BaSiF6 (barium hexafluorosilicate) (R-3m, #166), uniaxial strain ε = +2% along [0001] by HSE → min. optical phonon freq. at Γ (imag. as negative) 35.28 1/cm